First-principles data

We ran r²SCAN on Pd4Pt2Bi intermetallic [C2/m] and found that its N(E_F) is 0.89 per eV per atom.
When LaCuZnSi2 [I-4m2] is calculated with r²SCAN, the bulk modulus is 101 GPa.
We ran r²SCAN on Ti3Ta2Nb7 [Immm] and found that its partial DOS of Ti 3d states at E_F per eV and Ti atom is 1.45, its partial DOS of Ta 5d states at E_F per eV and Ta atom is 1.32 and its partial DOS of Nb 4d states at E_F per eV and Nb atom is 1.14.
We ran r²SCAN on ErNiIn intermetallic [P-62m] and found that its modulus of rigidity is 32.9 GPa, its Young's modulus of elasticity is 88.8 GPa, its negative ratio of transverse to axial strain is 0.35, its theoretical density is 9.72 g/cm³, its bulk modulus is 97.6 GPa and its universal anisotropy index A^U is 1.5.
We ran r2SCAN+U on Ba3NpPu2O9 (barium neptunium plutonium oxide) [P-3m1] and found that its mean atoms-in-molecules (AIM) charge on Ba is 1.60 e, its mean atoms-in-molecules (AIM) charge on Np is 2.46 e, its mean atoms-in-molecules (AIM) charge on Pu is 2.39 e and its mean atoms-in-molecules (AIM) charge on O is -1.34 e.
We ran r²SCAN on HoIrGe2 (holmium iridium germanide) [Immm] and found that its number of electrons in occupied 4p states per Ge atom is 2.8 and its germanium 4p band centre (filled states only, Fermi level at zero) is -3.57 eV.
We ran r²SCAN on LaRhSi2 (lanthanum rhodium silicide) [R-3m] and found that its ⟨ε_2^inter⟩ (800–2500 nm) is 29.
We ran r²SCAN on Zr3Ru intermetallic [P4/mmm] and found that its worst-axis ρ_0λ is 15.6 ×10⁻¹⁶ Ω m².
We ran r2SCAN+rVV10 on NaAgSnCl4 [Imma] and found that its density of states effective mass for electrons is 1.3 mₑ, its conduction-band effective DOS at 300 K is 3.7e+19 cm⁻³, its energy separation to the next conduction band is 0.69 eV, its hole mass is 2.4 mₑ, its hole density-of-states effective mass is 5.8 mₑ and its hole effective density of states (Nv) at 300 K is 3.5e+20 cm⁻³.
We ran r2SCAN+rVV10 on CsLiNp2Se4 (cesium lithium neptunium selenide) [Cmcm] and found that its closest Li–Se contact distance is 2.50 Å, its closest Np–Se contact distance is 2.92 Å and its closest Cs–Se contact distance is 3.52 Å.
We ran r2SCAN+rVV10 shifted to the HSE06 gap on CsGeRbSe3 [C2/m] and found that its computed optical absorption onset relative to E_g is 0.30 eV, its direct absorption edge (α = 10 μm⁻¹) is 3.43 eV, its α_direct at λ = 589 nm is 0.00 per μm and its theoretical maximum power conversion efficiency of a 0.5 μm thick solar cell from direct absorption is 5.6 %.
When C18H12Br5Fe2N6S6 [R3] is calculated with HSE, the computed band-gap energy is 2.41 eV.
When HfCrFeAl [F-43m] is calculated with r²SCAN, the Pugh's ratio B/G is 1.31, the v_l is 5.48 km/s, the v_t is 3.37 km/s, the average elastic wave velocity v_m is 3.72 km/s, the θ_D is 452 K and the glass limit of κ_lat is 1.1 W/m-K.
We ran r²SCAN on ThCr2Si2-type As2LaPd2 and found that its lightness (L*) is 75, its redness (a*) is -1, its b* (CIELAB color) is 2 and its metric chroma C*_ab is 3.
We ran HSE on Ba3Sc2TaO9 (barium scandium tantalum oxide) [P-3m1] and found that its computed E_g (one spin channel) is 5.19 eV.
When CrMnCoGa [F-43m] is calculated with r2SCAN+SOC, the magnetization due to electron spin is 0.25 T.